| formula | space group | case | theory | remark | result |
|---|---|---|---|---|---|
| SmMnSi | P4/nmm, #129 | - | PBEsol+DMFT | - | largest long-lived d-shell local moment in the paramagnetic state 1.887 Bohr magnetons; instantaneous d-shell moment (maximum over sites) 2.604 Bohr magnetons |
| SrPd2Si2 | - | (100) slab, ~8 Å thick, outermost Pd replaced by Cu | TM | - | work function 3.8 eV |
| Pt6Cu5Al(010) surface | Cmmm, #65 | 17.6 Å thick film | DFT (r2SCAN) | - | density of electronic states g(E) within roughly 0.2 eV on either side of the Fermi level 0.485 states/eV per atom |
| Ca2CdI6 | P-31m, #162 | - | GW (G0W0 from r2SCAN) | - | calculated max. energy gap near E_F 4.270 eV; calculated gap between the highest occupied and lowest unoccupied levels 4.270 eV |
| Rh2PtNi | P4/mmm | Cu substituting for Ni, 1 in 8 | DFT-PBEsol | - | density of electronic states g(E) within roughly 0.4 eV on either side of the Fermi level 1.432 states/eV per atom; spin polarisation near the Fermi level -18.35 %; cell spin magnetic moment 12.61 Bohr magnetons; maximum atom-resolved spin moment 0.815 Bohr magnetons |
| wurtzite ZnS | P63mc, #186 | B at the Zn position, substituted fraction x = 1/18 | DFT-PBEsol | doubtful | cell spin magnetic moment 0.248 Bohr magnetons; maximum atom-resolved spin moment 0.027 Bohr magnetons |
| Sc4Pd2NiZn | R-3m, #166 | - | DFT-PBEsol | - | lowest Γ-point phonon frequency excluding acoustic modes (imaginary reported as negative) 63.96 cm^-1 |
| Pd5Ag4 | I4/mmm, #139 | - | HSEsol | - | density of electronic states g(E) within roughly 0.2 eV on either side of the Fermi level 0.367 states/eV per atom |